We ran LDA on LiFeCl4 (I-4, tetragonal) (remark: doubtful) and found that its electron band mass is 4.59 m_0.
When Ag3PtAlGa (Pm, monoclinic) is calculated with HISS+SOC (remark: doubtful: it includes the strain energy of another functional's geometry), the mixing enthalpy with respect to Pmc21 Ag4AlGa and Pmc21 Pt4AlGa is -60.36 meV per atom.
We ran PET-OMAD-S (machine-learned potential) on Nb4GeC2Sb (P-6m2, hexagonal) and found that its bulk elastic modulus is 176 GPa.
We ran r2SCAN on the Si(Ga) defect in ScCu9Ga2 (R-3m, rhombohedral) (1 of 8 replaced) and found that its D(E) averaged from about 0.4 eV below to about 0.4 eV above E_F is 0.454 states/eV per atom.
When a neutral Ti-on-Ag antisite in Ti2AgAl3 (P3m1) (24-atom cell, from the pure elements) is calculated with BEEF-vdW, the formation energy E_f is -0.09 eV.
When V3Mn4Ga (Pmmm, orthorhombic) is calculated with r2SCAN (remark: doubtful), the length of lattice vector a is 3.041 Å, the unit-cell edge length b is 4.223 Å and the length of lattice vector c is 8.453 Å.
When MgLaPd2Zn(100) (I-4m2, tetragonal) (d_slab = 4.0 Å) is calculated with HSE06 (remark: doubtful: it includes the strain energy of another functional's geometry), the E_surf is 1.03 J/m^2.
When a neutral N interstitial in TiTaAl4 (Cmcm) (36-atom cell) is calculated with LDA, the D(E) averaged from about 0.4 eV below to about 0.4 eV above E_F is 0.466 states/eV per atom.
When TaCo8 (I4/mmm) is calculated with PET-OMat-S (machine-learned potential), the mean atomic volume is 11.5 A^3/atom.
When a thin film exposing the (100) face of YZrGe (around 8 Å in thickness, indices relative to the ordered structure's axes) is calculated with HSE06, the D(E) averaged from about 0.2 eV below to about 0.2 eV above E_F is 0.721 states/eV per atom.
When FrLiZnPo2 (I-4m2, tetragonal) is calculated with PBEsol, the bulk elastic modulus is 21 GPa.
When PbMn2I6 (C2/m, monoclinic) is calculated with r²SCAN+D3(BJ), the electron band mass is 1.35 m_0.
When a neutral Ga-on-Ta antisite in TaPd9Ga2 (P4/mmm) (48-atom cell) is calculated with HSE06, the D(E) averaged from about 0.4 eV below to about 0.4 eV above E_F is 0.283 states/eV per atom.
When the Te(Se) defect (3-fold site) in Chevrel-phase SrMo6Se8 (1 of 16 replaced) is calculated with PBEsol, the substitution energy is 1.07 eV.
When Sc6SeS5(010) (C2/m, monoclinic) (d_slab = 11.0 Å) is calculated with r²SCAN+SOC (remark: doubtful: it includes the strain energy of another functional's geometry), the E_surf is 1.12 J/m^2.
We ran HSE12s on the Nb(Ti)⁰ defect in TiNbMo2 (F-43m, cubic) (simulation box of 32 atoms) and found that its D(E) averaged from about 0.4 eV below to about 0.4 eV above E_F is 0.894 states/eV per atom.
When MgCd3HgTe5(010) (Cm, monoclinic) (d_slab = 6.9 Å) is calculated with r2SCAN, the E_surf is 0.29 J/m^2.
When the Cl(S) defect (site 1 of 3) in La3CrAlS7 (P63, hexagonal) (1 of 14 replaced) is calculated with MACE-MPA-0 (machine-learned potential), the substitution energy is 0.18 eV.
We ran PBEsol on the V(Pd)⁰ defect (site 4 of 5) in ZrPd14Sn (P4/mmm, tetragonal) (simulation box of 32 atoms) and found that its D(E) averaged from about 0.4 eV below to about 0.4 eV above E_F is 0.987 states/eV per atom.
When Ti3CN2(001) (Cmcm, orthorhombic) (d_slab = 8.5 Å) is calculated with HSE06, the calculated band-gap energy is 0.00 eV.
When Rb2HfCl6 (R-3) is calculated with r2SCAN, the calculated smallest direct gap is 4.537 eV.
We ran r2SCAN on the Zn(Al)⁰ defect in ZnAl (P4/nmm, tetragonal) (simulation box of 32 atoms) and found that its average nearest-neighbor outward relaxation at the defect site is -0.005 Å and its maximum displacement of a host atom from its unrelaxed position is 0.016 Å.
When a 2D sheet of Ga2TeS (P63mc, hexagonal) (1L) is calculated with rVV10 (remark: doubtful), the conduction band minimum below the vacuum level is 4.23 eV.
We ran AFQMC on Cu2B2S2TeSe (C2, monoclinic) and found that its E_coh is 4.038 eV atom⁻¹.
When CaSn2Bi2 (Cmcm) is calculated with SG4 (remark: doubtful), the D(E) averaged from about 0.2 eV below to about 0.2 eV above E_F is 0.403 states/eV per atom.
We ran HSE06 on Sc4Ni2ZnGa(10-10) (R-3m, rhombohedral) (d_slab = 3.9 Å) (remark: doubtful: it includes the strain energy of another functional's geometry) and found that its E_surf is 1.45 J/m^2.
When the (100) surface of PbSnO3 (C2/m) (18.8 Å film) is calculated with LDA, the valence band maximum below the vacuum level is 6.72 eV.
We ran HSE06 on the Zn(Ca) defect in calcium monoaluminate (P21/m, monoclinic) (1 of 4 replaced) and found that its calculated largest gap near E_F is 5.660 eV and its calculated E_gap (HOMO-LUMO) is 5.660 eV.
When the Sb(Te) defect in Hf3S5Te (P3m1, trigonal) (1 of 4 replaced) is calculated with rVV10, the D(E) averaged from about 0.4 eV below to about 0.4 eV above E_F is 0.231 states/eV per atom.
When N substituting for O in LaYO3 (P6/mmm) (1 in 18) is calculated with r²SCAN+D3(BJ)-ATM, the calculated largest gap near E_F is 1.456 eV and the calculated E_gap (HOMO-LUMO) is 1.456 eV.
We ran MACE-MPA-0+D3(BJ) (machine-learned potential) on Y2ScGaN4 (C2/m, monoclinic) and found that its mean atomic volume is 12.4 A^3/atom.
When the V(O)⁰ defect in BaSr2AlO (Pmmm, orthorhombic) (simulation box of 30 atoms) is calculated with r2SCAN, the D(E) averaged from about 0.4 eV below to about 0.4 eV above E_F is 0.728 states/eV per atom.